tetragonal Fe$_5$IrPt$_2$ [#139] was studied in r²SCAN, where its interband ε2 (3 eV) equals 18 and its interband ε2 (5 eV) equals 6.9.